Q: What does DFT-LDA give for the titanium vanadium oxide TiVO4 (#65) (remark: doubtful: it includes the strain energy of another functional's geometry)?
A: The formation energy is -3.1 eV atom⁻¹.

Task: estimate the RPBE result for a BaFPZn(100) slab (#129) (t_film = 4.2 Å) (remark: doubtful: it includes the strain energy of another functional's geometry).
Answer: surface energy γ 0.5 J/m2

Q: What does DFT (PBE) give for the (11-20) surface of Ga2Al2SbAs3 (R3m) (8.3 Å film)?
A: The mean nearest-neighbor separation is 2.491 Å, the vertical distance between the film's topmost and bottommost nuclei is 7.325 Å and the minimum interatomic distance is 2.446 Å.

Task: estimate the WC result for Sn substituting for Ti (site 2 of 2) in ZrTiN2 (Cmmm) (25% Sn).
Answer: density of states N(E) averaged over approximately EF ± 0.4 eV 0.334 states/eV per atom

As measured, BN (P-6m2) has a = 2.504, c = 6.674 Å (α-BN, graphite type). As measured, BN (cubic (c-BN), F-43m) has a density of 3.49 g/cm³.
Q: What does rev-vdW-DF2 give for boron nitride (BN) (#187)?
A: The a-axis lattice constant is 2.512 Å, the c-axis length is 6.521 Å, the density is 2.312 g/cc, the mean nearest-neighbor separation is 1.450 Å and the average layer-to-layer distance is 3.260 Å.

Task: estimate the DFT (PBEsol) result for tungsten diphosphide (WP2) (#12).
Answer: formation energy -0.5 eV atom⁻¹

Task: estimate the DFT (PBE) result for the (010) surface of Nb3WSi8 (Immm) (12.2 Å film).
Answer: computed Eg 0.0 eV

Q: What does HSEsol give for barium iron niobate (Ba2FeNbO6) (#123) (remark: not the ground state)?
A: The largest local magnetic moment (spin contribution) is 4.008 Bohr magnetons.

Task: estimate the DFT (PBEsol) result for a GeHfSi3Ti(100) slab (#5) (t_film = 6.5 Å).
Answer: E_vac − EF 4.2 eV

Task: estimate the DFT (PBEsol) result for the (010) surface of Ti-W compound TiW4 (#69) (t_film = 6.7 Å).
Answer: density of states N(E) averaged over approximately EF ± 0.2 eV 1.084 states/eV per atom

Q: What does DFT (PBE) give for the (100) surface of InAgTe2 (P-421m) (11.0 Å film)?
A: The electron affinity (EA) is 4.7 eV.

Task: estimate the r2SCAN+rVV10 result for a neutral Ti self-interstitial in titanium disulfide (TiS2) (#164) (27-atom supercell, Ti-rich conditions) (remark: doubtful: it includes the strain energy of another functional's geometry).
Answer: E_form -2.8 eV